Simulation summary

Calculations on a vacuum-separated ZrO2 (001) slab containing 6 cation planes and constructed from the antipolar orthorhombic structure (space group Pbca) (hkl for a 10.1 × 5.3 × 5.1 Å cell, adsorbate-free, 2 Zr → Al substitution + 1 O vacancy per 53 Å² cell, Al in cation layer 1 from the surface) with LDA on r2SCAN+rVV10 geometries (remark: the same calculation in r2SCAN+rVV10 missed its lab check; the doped film is only metastable with the dopants in the middle; includes a rearrangement of a face with the dopants in the middle) yield a ΔE_seg vs. mid-slab site (< 0 if segregation is favored) of -1.330 eV per Al.